DFT results

- Ga3 Rh2 Ru1 (P4/mmm, tetragonal): MACE-MPA-0 (machine-learned potential) softest optical mode frequency at q = 0 (negative if unstable) 84.84 1/cm
- Mn4NiIn5 (P4/mmm): PET-OMat-S (machine-learned potential) softest optical mode frequency at q = 0 (negative if unstable) 41.80 1/cm
- Ga3 La3 Ru2 (C2/m, monoclinic): PET-OMat-S (machine-learned potential) softest optical mode frequency at q = 0 (negative if unstable) 12.95 1/cm
- Cs3Nb2S11 (C2/c): PET-OMAD-S (machine-learned potential) softest optical mode frequency at q = 0 (negative if unstable) 19.47 1/cm
- Pt2TeSe6 (P-31m): PBEsol (remark: doubtful: differences from other cells or methods may come from unequal k-meshes, smearings or other settings) softest optical mode frequency at q = 0 (negative if unstable) 46.69 1/cm
- MgSc2SnO6 (P-6m2): SevenNet-0 (machine-learned potential) softest optical mode frequency at q = 0 (negative if unstable) -76.20 1/cm
- NaInAsH (P63mc): LDA softest optical mode frequency at q = 0 (negative if unstable) 43.64 1/cm
- LiTiRhGe (F-43m): LDA softest optical mode frequency at q = 0 (negative if unstable) 206.0 1/cm, relative permittivity ε_r (electronic contribution, averaged over directions) 19.95, directionally averaged long-wavelength refractive index 4.466, optical anisotropy Δn (n_e − n_o) 0.000
- Cu3 Sr1 (R3̄m, rhombohedral): PET-OMat-S (machine-learned potential) softest optical mode frequency at q = 0 (negative if unstable) 67.18 1/cm
- Mg1 Sn1 Te2 (P4/nmm, tetragonal): PET-OMAD-S (machine-learned potential) softest optical mode frequency at q = 0 (negative if unstable) 19.83 1/cm
- Bi2 Pb1 Sr1 (P4/mmm, tetragonal): PBEsol softest optical mode frequency at q = 0 (negative if unstable) 42.05 1/cm
- Ag2 Ge4 O9 (Pca2₁, orthorhombic): PBEsol softest optical mode frequency at q = 0 (negative if unstable) 28.85 1/cm